Computed values

Calculations on K₂LiCdCl₅ (Cmc2₁, No. 36) with r2SCAN+rVV10 yield a ⟨q_Bader⟩(K) of 0.86 e, a ⟨q_Bader⟩(Li) of 0.90 e, a ⟨q_Bader⟩(Cd) of 1.21 e and a ⟨q_Bader⟩(Cl) of -0.77 e.
With r2SCAN meta-GGA, we obtain for Ta3C2 (R-3c) an average interband contribution to Im(ε) in the 800–2500 nm range of 25.
Calculations on Nb₃SnH₂ (Ama2, No. 40) with r2SCAN meta-GGA yield a plasma energy of 4.05 eV, a vF,rms of 5.12 ×10⁵ m/s, a figure of merit ρ0λ of 15.6 ×10⁻¹⁶ Ω m², a ħω_p,min of 4.04 eV, a max. plasma freq. of 4.06 eV and a product of bulk resistivity and mean free path (ρ0λ) along the optimal axis of 15.4 ×10⁻¹⁶ Ω m².
With r2SCAN meta-GGA, we obtain for Cs3AsO4 (Pnma) an elastic stiffness constant C44 of 14.6 GPa, an elastic stiffness constant C55 of 13.0 GPa and an elastic stiffness constant C66 of 16.0 GPa.